Crystal  System  Functional  Remark  Result
reaction Ti(N(CH3)2)2Cl2* + SiH3* → Ti(N(CH3)2)2Cl* + SiH3Cl* on Si-terminated C54-TiSi2(111)  -  harmonic transition-state theory on RPBE//rev-vdW-DF2  -  log10 of the forward rate constant in s⁻¹ (200 °C, per site at unit coverages) -0.4; log10 of the forward rate constant in s⁻¹ (300 °C, per site at unit coverages) 1.8; log10 of the forward rate constant in s⁻¹ (400 °C, per site at unit coverages) 3.4
H₂* dissociation to 2 H* on Mo(110) pre-covered with 6.2 Br atoms/nm²  simulation cell of 1.12 nm² in the surface plane  harmonic transition-state theory on optB88-vdW//rev-vdW-DF2  the same calculation in rev-vdW-DF2 missed its lab check on clean surfaces' barriers  log10 of the forward rate constant in s⁻¹ (200 °C) 12.6; log10 of the forward rate constant in s⁻¹ (300 °C) 12.6; log10 of the forward rate constant in s⁻¹ (400 °C) 12.7; log10 of the backward rate constant in s⁻¹ (300 °C, per site at unit coverages) 5.7; log10 of the reaction probability per collision from the gas (300 °C, if the layer doesn't block it) -0.2
dissociation of adsorbed CNH to adsorbed NH and C on the Si termination of IrSi(011) (cell with b < a < c)  -  harmonic transition-state theory on rev-vdW-DF2  this method missed its lab check on barriers  log10 of the forward rate constant in s⁻¹ (200 °C) -10.3; log10 of the forward rate constant in s⁻¹ (300 °C) -6.2; log10 of the forward rate constant in s⁻¹ (400 °C) -3.3; log10 of the backward rate constant in s⁻¹ (300 °C, per site at unit coverages) 8.4
bond-breaking step that turns adsorbed CH₂CH into adsorbed CH₂C plus hydrogen adatom on Al/Rh-terminated RhAl(110)  -  harmonic transition-state theory on optB88-vdW//rev-vdW-DF2  the same calculation in rev-vdW-DF2 missed its lab check on barriers  log10 of the forward rate constant in s⁻¹ (200 °C) 8.9; log10 of the forward rate constant in s⁻¹ (300 °C) 9.7; log10 of the forward rate constant in s⁻¹ (400 °C) 10.2; log10 of the backward rate constant in s⁻¹ (300 °C, per site at unit coverages) 9.6
CH₃C(CH₂)O(ads) → CH₃C(CH)O(ads) + H(ads) on the Ru(0001) surface  -  harmonic transition-state theory on RPBE//rev-vdW-DF2  -  log10 of the forward rate constant in s⁻¹ (200 °C) 12.3; log10 of the forward rate constant in s⁻¹ (300 °C) 12.6; log10 of the forward rate constant in s⁻¹ (400 °C) 12.7; log10 of the backward rate constant in s⁻¹ (300 °C, per site at unit coverages) 6.3
CH₃O(ads) → CH₃(ads) + O(ads) on the Pt(111) surface  -  harmonic transition-state theory on RPBE//rev-vdW-DF2  -  log10 of the forward rate constant in s⁻¹ (200 °C) -1.5; log10 of the forward rate constant in s⁻¹ (300 °C) 1.1; log10 of the forward rate constant in s⁻¹ (400 °C) 2.9; log10 of the backward rate constant in s⁻¹ (300 °C, per site at unit coverages) -2.8
CH₂CHCO(ads) → CHCHCO(ads) + H(ads) on the Rh(111) surface  -  harmonic transition-state theory on RPBE//rev-vdW-DF2  -  log10 of the forward rate constant in s⁻¹ (200 °C) 7.4; log10 of the forward rate constant in s⁻¹ (300 °C) 8.4; log10 of the forward rate constant in s⁻¹ (400 °C) 9.1; log10 of the backward rate constant in s⁻¹ (300 °C, per site at unit coverages) 8.2
CCO(ads) → C2(ads) + O(ads) on the Cu(111) surface  -  harmonic transition-state theory on r²SCAN+rVV10//rev-vdW-DF2  the same calculation in rev-vdW-DF2 missed its lab check on barriers  log10 of the forward rate constant in s⁻¹ (200 °C) -19.2; log10 of the forward rate constant in s⁻¹ (300 °C) -13.7; log10 of the forward rate constant in s⁻¹ (400 °C) -9.9; log10 of the backward rate constant in s⁻¹ (300 °C, per site at unit coverages) -2.8
elementary step CH₃NH₂(ad) → CH₃(ad) + NH₂(ad) on HfSi(210) terminated by Si atoms (axis order b < c < a)  -  harmonic transition-state theory on r²SCAN+rVV10//rev-vdW-DF2  the same calculation in rev-vdW-DF2 missed its lab check on barriers  log10 of the forward rate constant in s⁻¹ (200 °C) -10.2; log10 of the forward rate constant in s⁻¹ (300 °C) -6.2; log10 of the forward rate constant in s⁻¹ (400 °C) -3.4; log10 of the backward rate constant in s⁻¹ (300 °C, per site at unit coverages) -5.6; log10 of the reaction probability per collision from the gas (300 °C) -9.2
elementary step CCHCHCHCHC* + * → CHCHCHC* + CHC* on Si-terminated Mo₃Si(110)  -  harmonic transition-state theory on optB88-vdW//rev-vdW-DF2  the same calculation in rev-vdW-DF2 missed its lab check on barriers  log10 of the forward rate constant in s⁻¹ (200 °C) 1.4; log10 of the forward rate constant in s⁻¹ (300 °C) 3.7; log10 of the forward rate constant in s⁻¹ (400 °C) 5.3; log10 of the backward rate constant in s⁻¹ (300 °C, per site at unit coverages) 4.0
reaction Ti(Cp)* → Ti* + (Cp)* on Si-terminated TiSi(210) (axes b < c < a)  -  harmonic transition-state theory on optB88-vdW//rev-vdW-DF2  the same calculation in rev-vdW-DF2 missed its lab check on barriers; DFT didn't follow the whole path  log10 of the forward rate constant in s⁻¹ (200 °C) -6.1; log10 of the forward rate constant in s⁻¹ (300 °C) -2.8; log10 of the forward rate constant in s⁻¹ (400 °C) -0.4; log10 of the backward rate constant in s⁻¹ (300 °C, per site at unit coverages) 10.3
bond-breaking step that turns adsorbed AlH(CH₃)F into adsorbed Al(CH₃)F plus hydrogen adatom on Al/Ir-terminated IrAl(110)  -  harmonic transition-state theory on optB88-vdW//rev-vdW-DF2  the same calculation in rev-vdW-DF2 missed its lab check on barriers; a bond is so stretched that an adsorbate may be little more than its pieces; no saddle was found on the path  log10 of the forward rate constant in s⁻¹ (200 °C) 11.3; log10 of the forward rate constant in s⁻¹ (300 °C) 11.8; log10 of the forward rate constant in s⁻¹ (400 °C) 12.1
decomposition of adsorbed Ti(NH₃)Cl₃ to adsorbed TiCl₃ and adsorbed NH₃ on N/Ti-terminated TiN(100)  -  harmonic transition-state theory on optB88-vdW//rev-vdW-DF2  the same calculation in rev-vdW-DF2 missed its lab check on barriers  log10 of the forward rate constant in s⁻¹ (200 °C) 6.5; log10 of the forward rate constant in s⁻¹ (300 °C) 7.8; log10 of the forward rate constant in s⁻¹ (400 °C) 8.8
CH₃* → CH₂* + H* on the Si-terminated tetragonal MoSi₂(112) surface  -  harmonic transition-state theory on rev-vdW-DF2  this method missed its lab check on barriers; the surface itself rearranges  log10 of the forward rate constant in s⁻¹ (200 °C) -2.2; log10 of the forward rate constant in s⁻¹ (300 °C) 0.3; log10 of the forward rate constant in s⁻¹ (400 °C) 2.1; log10 of the backward rate constant in s⁻¹ (300 °C, per site at unit coverages) 4.3
Co(C₂H₅)Cl + H → CoCl + C₂H₆ reaction with all species adsorbed on Co(0001)  -  harmonic transition-state theory on rev-vdW-DF2  this method missed its lab check on barriers; the saddle is only one stage's, and another may be higher; DFT didn't follow the whole path  log10 of the forward rate constant in s⁻¹ (200 °C, per site at unit coverages) 5.8; log10 of the forward rate constant in s⁻¹ (300 °C, per site at unit coverages) 7.2; log10 of the forward rate constant in s⁻¹ (400 °C, per site at unit coverages) 8.2; log10 of the backward rate constant in s⁻¹ (300 °C, per site at unit coverages) 8.0
surface reaction Ta(NH₃)Br* → TaBr* + NH₃* on the N termination of ε-phase TaN(101̄1)  -  harmonic transition-state theory on rev-vdW-DF2  this method missed its lab check on barriers; the barrier may be too low, as DFT didn't follow the whole path; the saddle is mainly another motion than the bond's breaking  log10 of the forward rate constant in s⁻¹ (200 °C) 9.1; log10 of the forward rate constant in s⁻¹ (300 °C) 9.7; log10 of the forward rate constant in s⁻¹ (400 °C) 10.1; log10 of the backward rate constant in s⁻¹ (300 °C, per site at unit coverages) 6.5